Computed values

1. the reaction NiI2* → NiI* + I* on Ni-terminated δ-Ni2Si(100) (axes b < a < c): r²SCAN+rVV10//rev-vdW-DF2 (remark: this method puts whole depositions too far uphill) reaction energy (each species adsorbed separately) -0.35 eV
2. bare ruthenium(0001), reaction Ru(dmbd)(CO)3 → C9H9O3Ru* + H* (by C-H scission; Ru(dmbd)(CO)3 = tricarbonyl(2,3-dimethylbutadiene)ruthenium) at a full inhibitor layer of bis(dimethylamino)dimethylsilane (bound by SiMe2(NMe2)2 → SiC6H17N2* + ½ H2; 1.9 per nm²), 1.57 nm² supercell: r²SCAN+rVV10 (remark: not checked against measurements; the inhibitors move aside, over an unknown barrier) reaction energy (from the separated reactants to the adsorbed products) -0.25 eV
3. clean TiN (100) facet, reaction [C6H13S]* + MoO2Cl2 → Cl* + [C6H13S]MoO2Cl at a full inhibitor layer of hexanethiol (bound by HexSH → C6H13S* + ½ H2; 5.6 per nm²), less one molecule per cell,, 1.78 nm² supercell: rev-vdW-DF2//r²SCAN+rVV10 (remark: not checked against measurements) reaction energy (from the separated reactants to the separated products) 0.22 eV
4. amorphous SiO₂ surface with an OH density of 4.1 nm⁻², reaction O-H* + O-HfBr3* → (O)2HfBr2* + HBr (later ligand exchange; following O-H* + HfBr4 → O-HfBr3* + HBr; the grafted Hf is bonded to one O and one OH of the surface), 1.45 nm² surface cell: r²SCAN+rVV10 (remark: not checked against measurements; one patch of a glass that a learned potential made) reaction energy (to the separated products) 0.90 eV, reaction energy (to the separated products, at the best site found) 0.82 eV, reaction energy (to the adsorbed products, before desorption) 0.46 eV, desorption energy of the gaseous product 0.44 eV
5. reaction SiHOCH(CH2N(CH3)2)(CH3)* → dmap* + SiH* on Ni/Si-terminated NiSi(010) (axes b < a < c), dmap: 1-dimethylamino-2-propoxide: optB88-vdW//rev-vdW-DF2 (remark: not checked against measurements) reaction energy (each species adsorbed separately) -0.40 eV
6. reaction acac* → CH3C(O)CHC(CH2)O* + H* on Sc/Si-terminated ScSi(010) (axes c < a < b), acac: acetylacetonate: RPBE//rev-vdW-DF2 (remark: not checked against measurements; the program warned about an electronic state) reaction energy (each species adsorbed separately) -0.55 eV
7. Al(N(CH₃)₂)Cl* → Al(N(CH₃)₂)* + Cl* on the Al/Co-terminated CoAl(110) surface: optB88-vdW//rev-vdW-DF2 (remark: this method puts whole depositions too far uphill) reaction energy (each species adsorbed separately) 0.15 eV
8. the reaction Ti(CH3)2Cl2* → Ti(CH3)Cl2* + CH3* on Al-terminated γ-TiAl(110): r²SCAN+rVV10//rev-vdW-DF2 (remark: this method puts whole depositions too far uphill; the energy of spin polarization is rev-vdW-DF2's; the slab's lower magnetic state isn't used) reaction energy (each species adsorbed separately) 0.50 eV